Computed values

Task: estimate the MACE-MPA-0 (machine-learned potential) result for AlIn2ScO6 (R3, no. 146) (uniaxial strain ∥ [0001]: +2%).
Answer: strain energy Es 2.854 meV atom⁻¹ and uniaxial stress (+ tensile, − compressive) 4.003 GPa

Task: estimate the SevenNet-l3i5 (machine-learned potential) result for GaEu3 (Fm-3m, no. 225).
Answer: compression modulus 24 GPa